Compound & System & Functional & Remark & Energy relative to the wurtzite phase [meV per formula unit] \\
\hline
AlN:Ca,Ta (4.17 and 2.08 cat%, respectively), layered hexagonal structure with the layers fixed flat & 0 GPa, Al$_{45}$Ca$_{2}$TaN$_{48}$ quasirandom supercell, single configuration & DFT (PBEsol) & not checked against measurements & 162.9 \\
GaN:Zn,Si (8.33 and 8.33 cat%, respectively), layered hexagonal structure with the layers fixed flat & 0 GPa, Ga$_{40}$Zn$_{4}$Si$_{4}$N$_{48}$ quasirandom supercell, single configuration & r2SCAN+rVV10 & not checked against measurements & 461.7 \\
rock salt GaN with Zn on 25% of the cation sites and Si on 25% of the cation sites & stress-free, one quasi-random Ga24Zn12Si12N48 cell & DFT-LDA & the same calculation in r2SCAN+rVV10 missed its lab check & 752.8 \\
layered hexagonal (held flat) Al0.75Sc0.25N with Ca on 2.08% of the cation sites and Hf on 2.08% of the cation sites & stress-free, one quasi-random Al34Sc12HfCaN48 cell & r2SCAN+rVV10 & not checked against measurements & 111.9 \\
h-BN-like Zn$_{0.67}$Mg$_{0.33}$O with 16.7% Be substitution on the cation sublattice, layers constrained to be planar & 0 GPa, Zn$_{24}$Mg$_{16}$Be$_{8}$O$_{48}$ quasirandom supercell, single configuration & r2SCAN meta-GGA & not checked against measurements & 104.7 \\
Yb-doped zinc-blende AlN (8.33% of cations replaced) & 0 GPa, Al$_{44}$Yb$_{4}$N$_{48}$ quasirandom supercell, single configuration & DFT-LDA & not checked against measurements & 56.9 \\
zinc and titanium co-doped zinc blende AlN, 25 at.% Zn and 25 at.% Ti on the cation sublattice & 0 GPa, Al$_{24}$Zn$_{12}$Ti$_{12}$N$_{48}$ quasirandom supercell, single configuration & DFT-LDA & not checked against measurements & 34.0 \\
magnesium and hafnium co-doped zinc blende GaN, 16.7 at.% Mg and 16.7 at.% Hf on the cation sublattice & 0 GPa, Ga$_{32}$Mg$_{8}$Hf$_{8}$N$_{48}$ quasirandom supercell, single configuration & r2SCAN+rVV10 & not checked against measurements & 26.1 \\
h-BN-like AlN with 41.7% Y substitution on the cation sublattice, layers constrained to be planar & 0 GPa, Al$_{28}$Y$_{20}$N$_{48}$ quasirandom supercell, single configuration & HSE06 on r2SCAN+rVV10 geometries & not checked against measurements & 150.0 \\
zinc blende GaN with In on 50% of the cation sites & stress-free, one quasi-random Ga24In24N48 cell & HSE06 on r2SCAN+rVV10 geometries & not checked against measurements & 19.1 \\
rock salt GaN with Er on 50% of the cation sites & stress-free, one quasi-random Ga24Er24N48 cell & DFT-LDA & the same calculation in r2SCAN+rVV10 missed its lab check & 211.7 \\
B1-phase ZnO with Li occupying 8.33% and In occupying 8.33% of cation sites & 0 GPa, Zn$_{40}$Li$_{4}$In$_{4}$O$_{48}$ quasirandom supercell, single configuration & r2SCAN meta-GGA & the same calculation in r2SCAN+rVV10 missed its lab check & 114.0 \\
rock salt ZnO with In on 4.17% of the cation sites and compensating vacancies on 2.08% of the cation sites & stress-free, one quasi-random Zn45In2O48 cell & r2SCAN meta-GGA & the same calculation in r2SCAN+rVV10 missed its lab check & 162.2 \\
GaN:Zn,Ti (25 and 25 cat%, respectively), layered hexagonal structure with the layers fixed flat & 0 GPa, Ga$_{24}$Zn$_{12}$Ti$_{12}$N$_{48}$ quasirandom supercell, single configuration & r2SCAN meta-GGA & not checked against measurements & 238.3 \\
Er-doped zinc-blende AlN (33.3% of cations replaced) & 0 GPa, Al$_{32}$Er$_{16}$N$_{48}$ quasirandom supercell, single configuration & HSE06 on r2SCAN+rVV10 geometries & not checked against measurements & 100.9 \\
B1-phase AlN with Mg occupying 4.17% and Sn occupying 4.17% of cation sites & 0 GPa, Al$_{44}$Mg$_{2}$Sn$_{2}$N$_{48}$ quasirandom supercell, single configuration & DFT-LDA & the same calculation in r2SCAN+rVV10 missed its lab check & 218.6 \\